Computed values

Within LAK on r2SCAN geometries, an O atom (bonded to 4 Zn; 3.14 Å from the defect) at an O vacancy holding two H (charge 0; as two H on metals; the missing O was bonded to 4 Zn; nearest metals Zn at 1.9 Å, Zn at 1.9 Å, Zn at 2.3 Å, Zn at 2.4 Å and Zn at 3.1 Å) in amorphous In-Zn mixed oxide with a molar In-to-Zn ratio of 1:5 (remark: such values missed their lab check; a learned potential made the glass; the sign means little, as η is near 1) is found to have a ¹⁷O QCC (C_Q) of 2.61 MHz.
An O atom (bonded to 1 In and 2 Ga; 3.47 Å from the defect) at interstitial H (charge -1; as a hydroxyl; nearest metals In at 2.5 Å, Zn at 2.7 Å, Zn at 2.7 Å, In at 3.6 Å and Ga at 3.6 Å) in low-density amorphous structure of InGaZnO₄ at 4.75 grams per cubic centimetre was studied in DFT (r2SCAN) (remark: such values missed their lab check; a learned potential made the glass; metals trap two of the electrons, and in HSE06 such forms are almost never as stable as charge +1), where its ¹⁷O QCC (C_Q) equals 5.91 MHz and its ηQ equals 0.36.
Within HSE06 ΔSCF on r2SCAN+rVV10 geometries, a C atom (in C3H9Si; bonded to 3 H and Si; one of 3 alike) of reacted SiMe3Cl (split into C3H10OSi (with OH from the slab, with no bond to the surface) and Cl (on Ga)) on GaN(10-10), with one OH on each top Ga and one H on each top N (coverage 1.01 per nm²) (remark: not checked against measurements; other products may be lower) is found to have a C 1s photoelectron line shift in binding energy, with C coordinated to 3 H and one Si in TMCS vapor set to zero of -1.33 eV.
Within HISS, O-site N neighboring a vacancy on the O sublattice (NO–VO) in monoclinic HfO₂ (O sites: CN = 4 to Hf, d_avg = 2.20 Å, and CN = 3 to Hf, d_avg = 2.08 Å, M = 1 μB (q = +2), 0 μB (q = +1), metastable at q = +2) (remark: one charge is never the lowest (negative U); such values missed their lab check) is found to have a Franck–Condon shift dFC in charge state +2, from the geometry of charge state +1 of 1.29 eV, an electron–phonon coupling strength (Huang–Rhys factor) in charge state +2, from the geometry of charge state +1 of 45, a ħΩ (charge +2, +2/+1 configuration coordinate) of 24 meV, a Franck–Condon shift dFC in charge state +1, from the geometry of charge state +2 of 1.41 eV, an electron–phonon coupling strength (Huang–Rhys factor) in charge state +1, from the geometry of charge state +2 of 45 and a ħΩ (charge +1, +2/+1 configuration coordinate) of 27 meV.
Within HSE06 on r2SCAN geometries, an In atom (bonded to 5 O; 2.79 Å from the defect) at interstitial H (charge +1; as a hydroxyl; nearest metals Zn at 2.4 Å, Zn at 2.5 Å, In at 2.5 Å, Ga at 2.7 Å and In at 2.7 Å) in amorphous In-Ga-Zn-O (In:Ga:Zn = 2:1:3) (remark: such values missed their lab check, which had only other elements; a learned potential made the glass; includes a lasting rearrangement of the glass) is found to have a C_Q(¹¹⁵In) of -235 MHz.
Within RPBE//r2SCAN+rVV10, the removal of one surface atom as H2O(g) on rearranged form of α-cristobalite SiO2(101) with NH2, after adsorbing 1.2 HCl per nm² (1.63 nm² cell) (remark: not checked against measurements; an upper bound; the surface is metastable, as it has a lower form) is found to have an E_removal (easiest site found, any ligands from the surface) of 3.54 eV.
Within rev-vdW-DF2, Mo(N(CH3)2)4 adsorbed on Mo(321) precovered with 10.8 NH per nm² (1.67 nm² surface supercell) (remark: this method missed its lab check on clean surfaces) is found to have an adsorption energy E_ads (negative = bound) of -0.67 eV.
Within hybrid DFT (HSE06), Ga on Al's site next to N on O's site in alpha-Al2O3 [R-3c] (in its lowest form at each charge) (remark: the spin is unsure; not checked against measurements) is found to have an algebraically smallest eigenvalue of Pij, the elastic dipole tensor, in the +1 charge state with EF at the valence-band edge (positive if the crystal expands) of 4.0 eV, an intermediate principal component of the defect elastic dipole in charge state +1, Fermi energy at the valence-band maximum, positive for a defect that expands the host of 12.0 eV and a P1 in the +1 charge state for EF = Ev (elastic dipole principal values ordered P1 ≥ P2 ≥ P3, positive for dilatation of the crystal) of 14.8 eV.
Within HSE06 + one-dimensional multiphonon theory, Be-site Li (LiBe) in wurtzite BeO [No. 186] (net magnetization 1 μB (q = 0), 0 μB (q = -1)) (remark: from an extrapolated curve; near or past the s-wave limit, so it only shows fast capture; such values missed their lab check badly, and real capture can be far faster) is found to have a hole-capture cross section of the -1 charge state at 300 K, direct multiphonon process of 2.4e-12 cm², a hole-capture cross section of the -1 charge state at 150 K, direct multiphonon process of 4.9e-12 cm², a hole-capture cross section of the -1 charge state at 450 K, direct multiphonon process of 1.6e-12 cm², a direct multiphonon rate coefficient for hole capture at T = 300 K into the defect with initial charge q = -1 of 2.3e-05 cm³/s and an Ea of the hole-capture cross-section σp(T) around 300 K (initial charge state q = -1) of -0.03 eV.
Sn on In's site at the P core of the 90° Shockley partial in InP [F-43m] (Burgers vector 1/6⟨112⟩, line along ⟨110⟩, glide plane (111), core structure: glide set, with the double-period reconstruction, one defect per 16.7 Å of line) was studied in HSE06 on r2SCAN geometries (remark: the same calculation in r2SCAN missed its lab check in Si; only the best place tried, as it's hardly bound or is repelled; includes the potential of a charged line, which depends on the cell), where its Eb to the dislocation (q = +1, Eb > 0 attractive) equals -0.01 eV.
Within optB88-vdW//rev-vdW-DF2, the reaction cyclo[CCCH2CHCCCHCH]* → CCH2CHCCCHCHC* on Ir(100) (remark: not checked against measurements) is found to have a surface reaction energy ΔE, each adsorbate in its own cell of -0.79 eV.
Within DFT (r2SCAN), Be on Ga's site next to interstitial H in CuAu-I ordered InGaAs2 [P-4m2] (In and Ga in alternate (001) planes (the real alloy is mostly random), charge 0, atom: As with 1 Be at 2.22 Å, 1 Ga at 2.46 Å and 2 In at 2.62 Å, 2.2 Å from the defect) is found to have a ground-state q_Bader(As) of -1.03 e and an As Bader charge variation ΔQ with respect to the perfect lattice of -0.34 e.